## ErFe2Si2 in I4/mmm
rev-vdW-DF2+U results
spin polarization near the Fermi level: -19.15 %
maximum spin magnetic moment on a single atom: 2.978 μB

## SnZrCl6 in R-3, +1.6% uniaxial strain along [0001], other dimensions held
DFT-LDA results
remark: without LO-TO splitting
highest phonon wavenumber at q = 0 (without LO–TO splitting): 329 cm^-1

## Al2CS in P-4m2
MACE-MPA-0 (machine-learned potential) results
ΔH_f: -0.60 eV/atom

## InAl2N3 in I-4m2, +3% uniaxial strain along [110]
HSE results
calculated energy band gap: 2.84 eV

## NiTaP2 in P63/mmc
GGA-PBEsol results
calculated energy band gap: 0.00 eV

## BeZn4Se5 in I-4
MS2 results
calculated direct gap E_g,dir: 2.186 eV

## Ga2AlInN2As2 in Pm
vdW-DF3-opt2 results
V/N: 17.4 Å³/atom

## NaBiSe2 in R3m
r²SCAN-L results
electron effective mass m*: 0.20 m_0

## LiZn2AlSe4 in I-4
GGA-PBEsol results
static dielectric constant ε_0: 8.9

## SrPb5Te6 in C2/m, on the lattice of SrCa5Te6
optB86b-vdW results
calculated energy band gap: 1.03 eV

## YTiPt4Al2 in P-6m2, on the lattice of YScPt4Al2
HSE results
calculated energy band gap: 0.00 eV

## AuGa4AlSb6 in P3m1
r²SCAN results
min. optical phonon freq. at Γ (imag. as negative): 23.23 cm^-1